Au1 B1 S2 (space group I4̄2d, tetragonal) was studied in DFT (PBEsol) (remark: without LO-TO splitting), where its highest zone-center phonon frequency equals 623 cm-1. Ga4 Pt1 Zn3 (space group P4/mmm, tetragonal) was studied in DFT (PBEsol) (remark: without LO-TO splitting), where its highest zone-center phonon frequency equals 180 cm-1. Within SevenNet-l3i5+D3(BJ) (machine-learned potential), Ba2CuNiO4 (space group C2/m) (remark: without LO-TO splitting) is found to have a highest zone-center phonon frequency of 559 cm-1. Br4 Li2 Pb1 (space group C2/m, monoclinic) was studied in DFT (r2SCAN) (remark: without LO-TO splitting), where its highest zone-center phonon frequency equals 345 cm-1. C6N4 (space group P21/c) (at 0.5 GPa) was studied in HSE06+D3(BJ) (remark: without LO-TO splitting), where its highest zone-center phonon frequency equals 2393 cm-1. Within MACE-MPA-0 (machine-learned potential), SrIrRhO6 (space group P312) (remark: without LO-TO splitting) is found to have a highest zone-center phonon frequency of 598 cm-1. Ag2 Au3 In1 (space group P6̄m2, hexagonal) was studied in hybrid DFT (HSE06) (remark: without LO-TO splitting), where its highest zone-center phonon frequency equals 156 cm-1. Within vdW-DF-cx, 1T-NbSe2 (space group P-3m1) (+5.4% shear strain between [11-20] and [0001]) (remark: without LO-TO splitting) is found to have a highest zone-center phonon frequency of 308 cm-1. Within DFT (r2SCAN), ZnAg2SiTe4 (space group I-42m) (remark: without LO-TO splitting) is found to have a highest zone-center phonon frequency of 344 cm-1. Within DFT (r2SCAN), Co3 Cr1 (space group Pm3̄m, cubic) (remark: without LO-TO splitting) is found to have a highest zone-center phonon frequency of 272 cm-1. Ge5 N8 Si1 (space group F4̄3m, cubic) was studied in PET-OMat-S (machine-learned potential) (remark: without LO-TO splitting), where its highest zone-center phonon frequency equals 814 cm-1. Within rVV10, Ge3 Si1 (space group Pmma, orthorhombic) (+3% biaxial strain in the (010) plane) (remark: without LO-TO splitting) is found to have a highest zone-center phonon frequency of 357 cm-1.